Simulation summary

Calculations on CH3CH2I adsorbed on Ir(111) precovered with 2.5 Me-amd per nm² (1.61 nm² cell, Me-amd: N,N'-dimethylacetamidinate) with r2SCAN+rVV10//rev-vdW-DF2 (remark: the same calculation in rev-vdW-DF2 missed its lab check on clean surfaces) yield an adsorption energy (negative values indicate binding) of -0.91 eV.